Crystal; Space group; System; measured; Functional; Remark; Calculated band gap [eV]
CB4Cl6O; No. 160; [11-20]–[0001] shear strain: +1.5%; -; CAM-B3LYP; -; 8.54
Cu6TaVTe8; No. 115; (110) plane strained biaxially by +3%; -; PBEsol0; -; 2.07
COS (carbonyl sulfide); No. 160; under an applied pressure of 2 GPa; -; r2SCAN; -; 4.95
stannite Cu2ZnSiS4; I-42m; +1.6% biaxial strain in the (110) plane; unstrained Cu2ZnSiS4 (phase not stated): optical gap = 3.25 eV (300 K, unpolarized, absorption); HSE06; doubtful: the cell isn't fully relaxed; 2.44
Mn2Pt2Ni7; No. 12; -; -; PBEsol; -; 0.00
Pd3Fe7; No. 12; magnetic moments reversed on every other (010) plane; -; HSE06; -; 0.00
PtPdSi2; No. 123; -; -; HSE06; -; 0.00
Cd7Al; No. 225; -; -; HSE06; -; 0.00
CoPdB2; No. 26; in the CoNiB2 lattice; -; HSEsol; -; 0.00
Pb2LiCuS2F2; No. 115; -; -; WC; -; 1.11
WTiS2Se2; P3m1; -; -; mBEEF; -; 0.00
Sr2ZrPt3Sb4; No. 115; -; -; HSE12s+SOC; -; 0.00
B2 PdAl; No. 221; -; -; HSE06; -; 0.00
ZnCd3S4; No. 6; -; -; PBEsol; -; 1.20
TiNbV2N4; P4/mmm; on the lattice of ZrNbV2N4; -; HSE06; -; 0.00
Mg3Y2CuAu; No. 38; -; -; HSE06; -; 0.00